crystal & symmetry & system & method & remark & substitution energy [eV] \\
\hline
Ni$_{3}$IrZr$_{2}$Si$_{4}$ & P$\bar{4}$m2, no. 115 & Ta$_{Zr}$, substitution level 1/8 & SCAN+rVV10 & doubtful: it includes the strain energy of another functional's geometry & 2.31 \\
Ga$_{2}$PSb & I$\bar{4}$2d, no. 122 & S$_{P}$, substitution level 1/10 & hybrid DFT (HSE06) & doubtful: it includes the strain energy of another functional's geometry & 0.89 \\
Ag2Bi2O2SSe & P4mm & Sn substituting for Bi (site 2 of 2), 1 in 8 & optPBE-vdW & doubtful: it includes the strain energy of another functional's geometry & 0.30 \\
arsenic pentaselenide (As$_{2}$Se$_{5}$) & Fdd2, no. 43 & Sb$_{Se}$ (next to 1 As and 1 Se), substitution level 1/20 & DFT-LDA & doubtful: it includes the strain energy of another functional's geometry & 0.70 \\
Ba4IrO6 & R-3c & Cs substituting for Ba (8-fold site), 1 in 16 & r2SCAN+rVV10 & doubtful: it includes the strain energy of another functional's geometry & 2.95 \\
Mn$_{2}$ZnTe$_{4}$ & I4$_{1}$/amd, no. 141 & Cd$_{Zn}$, substitution level 1/4 & PET-OMat-S (machine-learned potential) & - & 0.14 \\
Mg$_{5}$Si$_{3}$ & Fmmm, no. 69 & Al$_{Si}$ (5-fold site), substitution level 1/12 & DFT (PBEsol) & - & 0.71 \\
Cu3AsSe4 & I-42m & Mg substituting for As, 1 in 4 & optB88-vdW & doubtful: it includes the strain energy of another functional's geometry & -2.19 \\
CuGe3As4 & Pmn21 & P substituting for As (site 1 of 3), 1 in 16 & DFT-LDA & doubtful: it includes the strain energy of another functional's geometry & -0.19 \\
gadolinium tetraboride (GdB$_{4}$) & P4/mbm, no. 127 & Ga$_{B}$ (site 3 of 3), substitution level 1/32 & hybrid DFT (HSE06) & doubtful: it includes the strain energy of another functional's geometry & 3.16 \\
silver thioarsenate (Ag$_{3}$AsS$_{4}$) & I$\bar{4}$2m, no. 121 & Se$_{S}$, substitution level 1/32 & DFT (r2SCAN) & - & 0.14 \\
barium stannate (BaSnO$_{3}$) & Imma, no. 74 & Rb$_{Ba}$, substitution level 1/6 & DFT (PBEsol) & - & 4.70 \\
V$_{2}$Sc$_{2}$GeSi & P4mm, no. 99 & Sb$_{Ge}$, substitution level 1/4 & DFT (PBEsol) & - & 0.41 \\
InSbSe & - & Pb$_{Sb}$ (site 2 of 2) in a sheet, substitution level 1/12 & hybrid DFT (HSE06) & doubtful: it includes the strain energy of another functional's geometry & 1.08 \\
Pt$_{3}$TaS$_{4}$Se$_{4}$ & P3m1, no. 156 & I$_{S}$ (site 4 of 4), substitution level 1/12 & DFT (r2SCAN) & doubtful: it includes the strain energy of another functional's geometry & 0.60 \\
TiSTe & P2/m, no. 10 & I$_{Te}$, substitution level 1/8 & DFT-LDA & doubtful: it includes the strain energy of another functional's geometry & -0.73 \\